| Compound | Symmetry | Theory | Result |
|---|---|---|---|
| RbScTe2 | R-3m | LDA | ΔHf -1.27 eV/atom |
| ZrPd₂Ga | #194 | r²SCAN+D3(BJ)-ATM | cell volume per atom 16.9 A^3/atom |
| InGaAlAs₃ | #44 | PBEsol | polycrystalline longitudinal sound velocity 4.763 km/s; transverse acoustic velocity vT in polycrystalline form 2.668 km/s; ΘD (elastic) 304.6 K |
| In₆PAs₅ | #21 | r²SCAN | cell volume per atom 28.0 A^3/atom |
| Rb5KO2Te | P4/mmm | HISS | elastic stiffness c33 26.54 GPa; elastic stiffness c44 4.14 GPa; Poisson's ratio (Hill) 0.347; polycrystalline longitudinal sound velocity 2.956 km/s; transverse acoustic velocity vT in polycrystalline form 1.431 km/s; ΘD (elastic) 142.9 K |
| Ta₂NbPd | #123 | PET-OMat-S (machine-learned potential) | lowest q = 0 optical phonon frequency ν_opt (minus sign if imaginary) 101.2 cm^-1 |
| BiScS₃ | #11 | HSE06 | calculated electronic band gap 2.34 eV |
| ordered Ga₀.₂Al₀.₈P₀.₈Sb₀.₂ | #160 | PBEsol | bulk modulus 76 GPa |